DFT results

Compound & Symmetry & Method & Electrons per atom (filled shells, N 2p) & Band centre from the valence band top (filled shells, N 2p) [eV] & Electrons per atom (filled shells, H 1s) & Band centre from the valence band top (filled shells, H 1s) [eV] & Electrons per atom (filled shells, Cu 3d) & Band centre from the valence band top (filled shells, Cu 3d) [eV] \\
\hline
C22H30CuN4O14S2 & P-1 & r2SCAN+rVV10 & 3.6 & -5.48 & 0.5 & -6.70 & 9.3 & -2.22 \\